bare (0001)-oriented ruthenium surface, surface Ru atom (bonded to 9 Ru, and to W of the adsorbate; 0.1 Å above the adsorbate-free surface's top heavy atom) beside reacted WCl6 (split into Cl4W (on Ru) and 2 × Cl (on Ru)), coverage 0.99 per nm² by r2SCAN ΔSCF on r2SCAN+rVV10 geometries (remark: its lab check passed, but had no case like this; other products may be lower) → core-level Ru 3d5/2 binding energy (from the Fermi level, calibrated to one measured line) 279.91 eV, core-level Ru 3d5/2 binding-energy shift (relative to the substrate's own line) -0.08 eV, initial-state part of the Ru 3d5/2 shift (relative to the substrate's own line) -0.22 eV, final-state (screening) part of the Ru 3d5/2 shift (relative to the substrate's own line) 0.14 eV